Simulation summary

transition-state theory on r²SCAN+rVV10 run on a-SiO2 (4.1 F/nm²), etch step (*O)3SiF + HF(g) → (*O)2SiF2 + *OH (HF breaking the Si-O back bond), at the Si atom initially bonded to one F (1.56 Å) and three O (1.61, 1.62, 1.64 Å), 1.64 Å bond cleaved, 1.45 nm² surface cell (remark: this method missed its lab check on barriers; one patch of a glass that a learned potential made; one site of one small amorphous model; the surface is metastable, as it has a lower form) finished: log10(r/s⁻¹) for barrier crossing per vacant site from the gas at 1 Torr and 25 °C = -12.4, log10(r/s⁻¹) for barrier crossing per vacant site from the gas at 1 Torr and 250 °C = -6.1, log10(r/s⁻¹) for barrier crossing per vacant site from the gas at 1 Torr and 600 °C = -2.6, log10 k (k in s⁻¹, reaction from the adsorbed state, 25 °C) = -7.9, log10 k (k in s⁻¹, reaction from the adsorbed state, 250 °C) = 0.4, log10 k (k in s⁻¹, reaction from the adsorbed state, 600 °C) = 4.8